First-principles data

| Formula | Symmetry | Case | Method | Remark | Result |
|---|---|---|---|---|---|
| TiO2(101) (anatase, clean surface) | - | ordered monolayer of the carboxylic acid C5H10O2 (R-COOH → RCOO* + H*, R = butyl, H* on a surface anion), 2.58 molecules/nm², 1 per cell | rev-vdW-DF2 | this kind of calculation missed its lab check | adlayer thickness from the outermost atom of the uncoated surface to that of the adsorbates, disregarding hydrogen 3.6 Å |
| InAl7N8 | Cm | Sn on Al's site, an ordered alloy, on the 2a site with 4 N neighbours at a mean 1.91 Å, with the pure elements as reservoirs | rev-vdW-DF2 with HSE06 band edges | not checked against measurements | ΔHf (EF = E_VBM + Eg/2) 3.63 eV; equilibrium charge state for a mid-gap Fermi level 1 e |